Compound & Symmetry & Theory & Result \\
\hline
Ba3Zn4Ga2 & C2/m, #12 & r2SCAN meta-GGA & number of electrons in occupied 5p states per Ba atom 6.0; occupied Ba 5p band centre relative to EF -13.86 eV; number of electrons in occupied 3d states per Zn atom 10; occupied Zn 3d band centre relative to EF -7.29 eV; number of electrons in occupied 4s states per Ga atom 1.7; occupied Ga 4s band centre relative to EF -5.82 eV \\
Bi2NiTeO8 & Cmmm, #65 & r2SCAN+U & number of electrons in occupied 6s states per Bi atom 1.5; occupied Bi 6s band centre relative to EF -8.99 eV; number of electrons in occupied 6p states per Bi atom 1.1; occupied Bi 6p band centre relative to EF -5.35 eV; number of electrons in occupied 3d states per Ni atom 8.2; occupied Ni 3d band centre relative to EF -3.82 eV \\
Ti2NbAl3 & Cmmm, #65 & r2SCAN meta-GGA & number of electrons in occupied 3d states per Ti atom 2.9; occupied Ti 3d band centre relative to EF -1.47 eV; number of electrons in occupied 4d states per Nb atom 4.5; occupied Nb 4d band centre relative to EF -2.09 eV; number of electrons in occupied 3p states per Al atom 2.3; occupied Al 3p band centre relative to EF -3.12 eV \\
KVCl4 & I41/amd, #141 & r2SCAN+U+rVV10 & number of electrons in occupied 3p states per K atom 6.0; band center ε_3p − E_VBM of occupied K states -12.45 eV; number of electrons in occupied 3d states per V atom 3.4; band center ε_3d − E_VBM of occupied V states -2.15 eV; number of electrons in occupied 3p states per Cl atom 5.5; band center ε_3p − E_VBM of occupied Cl states -2.73 eV \\
BaCeCl5 & C2/c, #15 & r2SCAN+U & number of electrons in occupied 5p states per Ba atom 6.0; band center ε_5p − E_VBM of occupied Ba states -12.44 eV; number of electrons in occupied 5d states per Ce atom 1.5; number of electrons in occupied 4f states per Ce atom 1.2; band center ε_4f − E_VBM of occupied Ce states -0.22 eV; number of electrons in occupied 3p states per Cl atom 5.6 \\
Ba2ZnBi2 & Ibam, #72 & r2SCAN+rVV10 & number of electrons in occupied 6p states per Bi atom 4.8; band center ε_6p − E_VBM of occupied Bi states -1.65 eV \\
SrCaNi4Si2 & P-6m2, #187 & r2SCAN meta-GGA & number of electrons in occupied 3d states per Ni atom 9.0; occupied Ni 3d band centre relative to EF -1.99 eV; number of electrons in occupied 3p states per Si atom 3.5; occupied Si 3p band centre relative to EF -3.52 eV \\
La3Co2Ga2 & Immm, #71 & r2SCAN meta-GGA & number of electrons in occupied 4s states per Ga atom 1.2; occupied Ga 4s band centre relative to EF -6.24 eV; number of electrons in occupied 4p states per Ga atom 2.3; occupied Ga 4p band centre relative to EF -1.65 eV \\
Ba2Zn5Ga3 & P-4m2 & r2SCAN meta-GGA & number of electrons in occupied 5p states per Ba atom 6.0; occupied Ba 5p band centre relative to EF -13.41 eV; number of electrons in occupied 3d states per Zn atom 10; occupied Zn 3d band centre relative to EF -7.31 eV; number of electrons in occupied 4s states per Ga atom 1.3; occupied Ga 4s band centre relative to EF -6.11 eV \\
Sc7BiP5 & Cmcm, #63 & r2SCAN meta-GGA & number of electrons in occupied 3d states per Sc atom 1.8; occupied Sc 3d band centre relative to EF -2.56 eV; number of electrons in occupied 6s states per Bi atom 1.7; occupied Bi 6s band centre relative to EF -11.25 eV; number of electrons in occupied 6p states per Bi atom 4.0; occupied Bi 6p band centre relative to EF -2.78 eV \\
Gd6RhCl10 & P-1, #2 & r2SCAN+rVV10 & number of electrons in occupied 5d states per Gd atom 1.7; band center ε_5d − E_VBM of occupied Gd states -3.56 eV; number of electrons in occupied 4f states per Gd atom 7.1; band center ε_4f − E_VBM of occupied Gd states -6.27 eV; number of electrons in occupied 4d states per Rh atom 8.1; band center ε_4d − E_VBM of occupied Rh states -3.27 eV \\
Ba8RhN2 & C2/m & r2SCAN+rVV10 & number of electrons in occupied 5p states per Ba atom 6.0; occupied Ba 5p band centre relative to EF -13.96 eV; number of electrons in occupied 4d states per Rh atom 9.1; occupied Rh 4d band centre relative to EF -1.68 eV; number of electrons in occupied 2p states per N atom 4.7; occupied N 2p band centre relative to EF -1.94 eV \\